DFT results

We ran HSE06 on interstitial Pt in beta-Ga2O3 (C2/m) (with the pure elements as reservoirs) (remark: a lower state may be missing; a hybrid suits this metal reservoir poorly; not checked against measurements) and found that its formation energy (EF = Eg/2) is 4.06 eV, its ground-state defect charge for EF − EV = Eg/2 is 2 e, its formation energy E_f of the defect with charge +4 for a Fermi level at the top of the valence band is -3.69 eV, its formation energy E_f of the defect with charge +2 for a Fermi level at the top of the valence band is -0.16 eV and its formation energy E_f of the defect with charge 0 for a Fermi level at the top of the valence band is 4.93 eV. We ran HSE06 on C on O's site in monoclinic ZrO2 (P21/c) (charge -1, spin 1/2, on the O site with 4 Zr at a mean 2.21 Å, about C1 symmetry, nucleus: Zr with 6 O at 2.05 to 2.31 Å and 1 C at 2.28 Å, 2.28 Å from the atom with the most spin) (remark: this charge is never the stable one; the isotropic part lacks core polarization) and found that its Zr-91 spin-dipolar hyperfine constant A_dip (A∥ = A_iso + 2A_dip) is -18.7 MHz. When a substitutional ruthenium impurity at the gallium site (RuGa) in GaN (gallium nitride) (defects of charge +1 at 1×10²⁰ cm⁻³, 300 K, single-mode relaxation time approximation, no scattering by free electrons or holes) is calculated with r²SCAN + T-matrix and Boltzmann transport (remark: this method missed its lab check on dopants that give free carriers; the defect's scattering is probably a little low), the frequency at which the cumulative κL reaches 50% of its total is 2.2 THz and the phonon mean free path ℓ at which the normalised accumulated κ is 50% is 760 nm. We ran transition-state theory on optB88-vdW//r²SCAN+rVV10 on dicarbonyl(methylcyclopentadienyl)(nitrosyl)molybdenum adsorbed on a full inhibitor layer of acetylacetone (enol) (bound by Hacac → C5H7O2* + ½ H2; 3.3 per nm²) on bare Mo(110) slab (surface cell area 1.54 nm²) (remark: not checked against measurements; with estimated vibrations) and found that its Arrhenius E_des for intact molecular desorption at 250 °C is 0.66 eV, its 150 °C rate constant for desorption as the intact molecule, as log10(k/s⁻¹) is 10.0, its 250 °C rate constant for desorption as the intact molecule, as log10(k/s⁻¹) is 11.5 and its 350 °C rate constant for desorption as the intact molecule, as log10(k/s⁻¹) is 12.5. We ran PBEsol ΔSCF on r²SCAN+rVV10 geometries on a surface Hf atom (bonded to 6 O, and to N of the adsorbate; 1.0 Å below the adsorbate-free surface's top heavy atom) beside the adsorbed product of the step O-H* + Sn(NMe2)4 → O-Sn(NMe2)3* + HNMe2 on hydroxylated monoclinic HfO2(001), with 7.6 bridging OH per nm² (coverage 0.95 per nm²) (remark: its lab check passed, but had no case like this; the product may have lower forms; less sure for a transition metal in a compound) and found that its hafnium 4f7/2 core-electron binding energy shift (ΔCEBE) from the same level in the substrate is -0.06 eV. When the vacancy–silicon complex (VGa–SiGa) in InGaZnO₄ (IGZO) (P2/m) (Ga and Zn ordered in rows, charge -1, spin 1/2, about C1 symmetry, nucleus: Si with 4 O at 1.60 to 1.68 Å, part of the defect, 5.35 Å from the atom with the most spin) is calculated with DD-PBE0 on HSE06 geometries (remark: this charge is never the stable one; the isotropic part lacks core polarization), the ²⁹Si Fermi contact term is 0.02 MHz and the silicon-29 dipolar hyperfine coupling constant (A∥ − A_iso)/2 is -0.09 MHz. When V substituting for Al at the (110) antiphase boundary in RuAl (ruthenium aluminide) (Pm3̄m) (fault vector 1/2[11̄1], slid laterally off the ideal configuration) is calculated with PBEsol on r²SCAN geometries (remark: not checked against measurements), the segregation energy at the site closest to the fault plane (negative = bound) is 0.025 eV and the E_seg at the most stable site near the fault, negative for binding is 0.015 eV. We ran harmonic transition-state theory on r²SCAN+rVV10//rev-vdW-DF2 on CH₃CH₂CH₂CH* dissociation to CH₃CH₂CH₂C* + H* over the Ru/Si-terminated CsCl-type RuSi(110) slab (remark: the same calculation in rev-vdW-DF2 missed its lab check on barriers) and found that its log10 of the rate constant of the forward reaction in s⁻¹ at 200 °C is 11.5, its log10 of the rate constant of the forward reaction in s⁻¹ at 300 °C is 11.8, its log10 of the rate constant of the forward reaction in s⁻¹ at 400 °C is 12.0 and its log10(k_rev/s⁻¹) at 300 °C, per site at unit coverages is 10.0. We ran PBEsol on substitutional Al on the W site at the 1/2⟨111⟩ screw dislocation in W (tungsten) (Im3̄m) (slip vector 1/2⟨111⟩, line sense along ⟨111⟩, one defect per 8.2 Å of dislocation length) and found that its Al nearest-neighbour distance at the dislocation core is 2.66 angstrom, its Loewdin partial charge of the aluminum atom at the dislocation core is -0.59 e, its separation between the most favourable binding site and the centre of the dislocation core is 1.5 angstrom and its excess Voronoi volume of its most stable site in the clean dislocation core is 3.4 %. We ran optB88-vdW//r²SCAN+rVV10 on the reaction WF6 → WF5* + F* at a full inhibitor layer of acetylacetone (enol) (bound by Hacac → C5H7O2* + ½ H2; 3.4 per nm²) on clean TiN(100) (surface cell area 1.78 nm²) (remark: not checked against measurements; a product has no bond to the surface, and might desorb; its electronic state is in doubt) and found that its adsorbed-product state energy with respect to the isolated reactants is -0.63 eV. When the reaction [C4H9O3P]H* + HfCp(NMe2)3 → [C4H9O3P]Hf(C5H5)(NMe2)2* + HNMe2 (HfCp(NMe2)3 = (cyclopentadienyl)tris(dimethylamido)hafnium) at a full inhibitor layer of butylphosphonic acid (bound by BuPO3H2 + OH* → PC4H10O3* + H2O; 3.4 per nm²), less one molecule per cell, on a-SiO₂ slab with 4.1 surface OH per nm² (surface cell area 1.45 nm²) is calculated with ωB97M-V//r²SCAN+rVV10 (remark: not checked against measurements; one patch of a glass that a learned potential made; the slab has a lower form), the adsorbed-product state energy with respect to the isolated reactants is -2.14 eV and the reaction energy including product desorption, relative to the separated reactants is -1.46 eV. We ran harmonic transition-state theory on optB88-vdW//rev-vdW-DF2 on the bond scission of adsorbed CH₃C(CH₃)OH that gives CH₃C(CH₂)OH* and H* on ruthenium (0001) (remark: the same calculation in rev-vdW-DF2 missed its lab check on barriers) and found that its log10 of the rate constant of the forward reaction in s⁻¹ at 200 °C is 8.3, its log10 of the rate constant of the forward reaction in s⁻¹ at 300 °C is 9.1, its log10 of the rate constant of the forward reaction in s⁻¹ at 400 °C is 9.7 and its log10(k_rev/s⁻¹) at 300 °C, per site at unit coverages is 4.9.